Computed values

A Cl atom (in Cl3H3N2W; bonded to W; one of 3 alike) of the adsorbed product of the step N-WCl4* + N2H4 → N-WCl3(NHNH2)* + HCl (earlier: WCl5 binds at N-H and loses Cl as HCl) on β-Si3N4(0001) surface with 6.0 NH2 and 6.0 NH groups per nm² (θ = 0.67 nm⁻²) was studied in r2SCAN on r2SCAN+rVV10 geometries (remark: the product may have lower forms), where its Bader charge on Cl in the ground state equals -0.62 e, its QTAIM charge of Cl in the presence of the core hole, including the hole's charge equals 0.04 e, its ΔN_Bader of the adsorbate (core-hole state minus ground state, overestimates charge transfer) equals 0.21 and its initial-state Cl 2p3/2 CLS range over like atoms (max − min) equals 0.38 eV.
a single interstitial La atom in a-Al3O3N (charge +3, Fermi level at the gap centre, ⟨lowest-energy site⟩ averaged over the simulation cells) was studied in r²SCAN (remark: not checked against measurements; a learned potential made the glass), where its incorporation energy with respect to bulk La equals -1.94 eV and its solution energy relative to a free La atom equals -5.87 eV.
Within r²SCAN, an Al vacancy near the interface of SiO2 on the polar faces of Al0.25Ga0.75N (d = 5.8 Å from interface 1 on the Al0.25Ga0.75N side, metal-polar Al0.25Ga0.75N (0001) contacting SiO2, 4×N coordination) (remark: one site in one model; shallow levels aren't counted; the defect moves or rebonds away from this site) is found to have a lowest-energy charge state with the Fermi level at the Al0.25Ga0.75N valence band edge of 3 e and a thermodynamically stable charge state at EF = E_CBM in Al0.25Ga0.75N of -3 e.
rhombohedral Sb2Te3 in R-3m, #166 (tetradymite structure, uniaxial tensile stress along [2-1-10]) was studied in r2SCAN+rVV10 (remark: past the first instability in r2SCAN+rVV10), where its gap between the layers (at 20% tensile strain) equals 2.404 Å, its gap between the layers (at 22.5% tensile strain) equals 2.364 Å, its gap between the layers (at 24.2% tensile strain) equals 2.337 Å, its gap between the layers (at 25% tensile strain) equals 2.327 Å, its gap between the layers (at 25.6% tensile strain) equals 2.315 Å and its gap between the layers (at 26.2% tensile strain) equals 2.303 Å.
An Al atom (in C2H6Al; bonded to 2 C, and to 2 S of the surface) of the adsorbed product of the step S-H* + AlMe3 → S-AlMe2* + CH4 on SH- and H-passivated Ge(100)-2×1 (one of each per dimer, SH lining one side of the row and H the other) (θ = 0.78 nm⁻²) was studied in r2SCAN ΔSCF on r2SCAN+rVV10 geometries (remark: not checked against measurements; the product may have lower forms), where its ΔBE(Al 2p3/2) vs. Al bonded to 3 C in AlMe3(g) equals -1.54 eV, its initial-state contribution to the Al 2p3/2 core-level binding-energy shift relative to Al bonded to 3 C in gaseous AlMe3 equals 0.54 eV and its final-state (screening) contribution to the Al 2p3/2 core-level shift relative to Al bonded to 3 C in gaseous AlMe3 equals -2.08 eV.
Within HSE06 on r2SCAN geometries, a Ga atom (bonded to 4 O; 3.32 Å from the defect) at an O vacancy (charge 0; the missing O was bonded to 1 In, 1 Ga and 1 Zn; nearest metals Ga at 1.5 Å, In at 1.6 Å, Zn at 2.2 Å, Ga at 3.3 Å and Ga at 3.6 Å) in amorphous phase of In-Ga-Zn-O with 1:4:1 cation stoichiometry (remark: such values missed their lab check; a learned potential made the glass) is found to have a ⁷¹Ga quadrupolar coupling constant C_Q of 20.2 MHz.
A Ga atom (neighbours O at 1.93, 1.94, 1.95 and 2.14 Å; H at 1.59 Å; nearest metal Zn at 2.88 Å; 1.59 Å from the defect) at an O vacancy holding one H (charge -1; as H on metal; the missing O was bonded to 1 In, 1 Ga and 1 Zn; nearest metals In at 1.6 Å, Zn at 1.9 Å, Ga at 2.1 Å, Ga at 3.1 Å and Ga at 3.3 Å) in amorphous phase of In-Ga-Zn-O with 1:2:1 cation stoichiometry was studied in r²SCAN (remark: not checked against measurements; a learned potential made the glass; it may ionize in a larger cell; metals trap two of the electrons, and in HSE06 such forms are almost never as stable as charge +1; includes a lasting rearrangement of the glass; without the cell's charged background, about 0.2 eV higher per unit of positive charge; with the core hole its sign may differ), where its initial-state Ga 1s core-level shift (CLS) from the mean Ga binding energy in the defect-free film equals 0.46 eV and its initial-state Ga 1s core-level binding energy shift relative to the same atom in the defect-free structure equals 0.19 eV.
Within PBEsol on HSE06 geometries, a nearest-neighbor Mg_Zr–C_O pair in baddeleyite (ZrO2) (defect charge +1, S = 1/2, O position (3 × Zr, d_avg = 2.09 Å), ~C1 point symmetry) (remark: this charge is never the stable one) is found to have a total net spin on carbon atoms of 0.49 electrons, a total net spin on magnesium atoms of 0.07 electrons, a total net spin on oxygen atoms of 0.28 electrons and a total net spin on zirconium atoms of 0.16 electrons.